{"formula": "gaseous CH3N(CH3)CH2CH2NCH2", "case": "10 Pa in 100 Pa of N2", "xc": "unimolecular rate theory on ωB97M-V//PBE0-D3(BJ)", "remark": "this method missed its lab check on main-group rates; faster routes may be missing", "log10 of an upper bound on the total one-step unimolecular decomposition rate in s⁻¹ (100 °C)": -19.1, "log10 of an upper bound on the total one-step unimolecular decomposition rate in s⁻¹ (200 °C)": -11.2, "log10 of an upper bound on the total one-step unimolecular decomposition rate in s⁻¹ (300 °C)": -5.7, "log10 of an upper bound on the total one-step unimolecular decomposition rate in s⁻¹ (400 °C)": -1.9, "temperature at which an upper bound on the total one-step unimolecular decomposition rate reaches 0.01 s⁻¹ [°C]": 395}
{"formula": "dissociative ionization of gaseous CrO(OH) to CrO⁺ + OH + 2e⁻ by electron impact", "xc": "CCSD(T)//ωB97X-D3(BJ)", "remark": "not checked against measurements; some of this molecule's thresholds have a large triples correction; spin-contaminated", "thermochemical threshold energy at 0 K [eV]": 12.94}